First-principles data

| Formula | Space group | System | Functional | Remark | Result |
|---|---|---|---|---|---|
| TiPdZn$_2$ | F$\bar{4}$3m | - | LAK | - | DOS within ~0.2 eV of E$_F$ 0.479 states/eV per atom; ⟨v$_F$⟩ 3.360 10⁵ m/s |
| Ru$_2$GeSb | Pmc2$_1$ | - | SOGGA11 | - | DOS within ~0.2 eV of E$_F$ 0.377 states/eV per atom |
| TiIrGeSi | Cmmm | - | hybrid DFT (HSE06) | doubtful: it relaxed to a cell whose proportions differ from the given one's by over 8% | DOS within ~0.2 eV of E$_F$ 0.421 states/eV per atom |
| tantalum diselenide | R$\bar{3}$m | sheared by +1.12% between the [1$\bar{1}$00] and [11$\bar{2}$0] axes | HSEsol+SOC | - | DOS within ~0.2 eV of E$_F$ 0.473 states/eV per atom; ⟨v$_F$⟩ 5.704 10⁵ m/s |
| MnNi3S4 | P-43m | - | WC | - | DOS within ~0.2 eV of E$_F$ 0.502 states/eV per atom |
| MgPt5 | Cmmm | - | DFT-PBEsol | - | DOS within ~0.2 eV of E$_F$ 0.825 states/eV per atom; Hill-averaged shear modulus G$_H$ 94.73 GPa; Young's modulus E in the Hill approximation 250.6 GPa; ν$_H$ 0.323; polycrystalline longitudinal sound velocity 4.423 km/s; polycrystalline shear wave velocity 2.264 km/s |
| V$_2$Mn | I4/mmm | ε$_{biax}$ = -1.5% in the (110) plane | DFT (LDA) | - | DOS within ~0.2 eV of E$_F$ 0.465 states/eV per atom; ⟨v$_F$⟩ 5.610 10⁵ m/s; strain energy E$_s$ 6.380 meV per atom; average in-plane stress (σ$_{xx}$ + σ$_{yy}$)/2 (tensile > 0) -6.033 GPa |
| RuAuSn$_4$ | P4/mmm | - | hybrid DFT (HSE06) | - | DOS within ~0.2 eV of E$_F$ 0.271 states/eV per atom |
| CuGeP2 | I-42d | -1% biaxial strain in the (001) plane | DFT-PBEsol | - | DOS within ~0.2 eV of E$_F$ 0.477 states/eV per atom; strain energy E$_s$ 1.082 meV per atom; average in-plane stress (σ$_{xx}$ + σ$_{yy}$)/2 (tensile > 0) -0.971 GPa |
| TiAl3-type NbGa$_3$ | - | -0.8% uniaxial deformation along [001] | hybrid DFT (HSE06) | - | DOS within ~0.2 eV of E$_F$ 0.097 states/eV per atom; strain energy E$_s$ 0.858 meV per atom; uniaxial stress (tension positive) -2.198 GPa |
| ordered Sn$_{0.2}$Si$_{0.8}$ | R$\bar{3}$m | fixed GeSi$_4$ cell | DFT-PBEsol | - | DOS within ~0.2 eV of E$_F$ 0.106 states/eV per atom |
| YScAuAg | P4mm | - | HISS+SOC | - | DOS within ~0.2 eV of E$_F$ 0.542 states/eV per atom; ⟨v$_F$⟩ 5.629 10⁵ m/s |
| TaRu$_3$In$_2$ | P4/mmm | - | DFT (LDA) | - | DOS within ~0.2 eV of E$_F$ 0.425 states/eV per atom |
| Hf$_3$TaO | Pm$\bar{3}$m | uniaxial ε_[110] = +4.5%, ε$_⊥$ = 0 | HISS+SOC | - | DOS within ~0.2 eV of E$_F$ 0.350 states/eV per atom; strain energy E$_s$ 35.03 meV per atom; uniaxial stress (tension positive) 13.35 GPa |
| TaMo$_3$ | P4/nmm | - | DFT-PBEsol | - | DOS within ~0.2 eV of E$_F$ 0.438 states/eV per atom |
| Sc$_2$Ag$_4$Cu$_2$B | I4/mmm | - | DFT (r2SCAN) | - | DOS within ~0.2 eV of E$_F$ 0.700 states/eV per atom |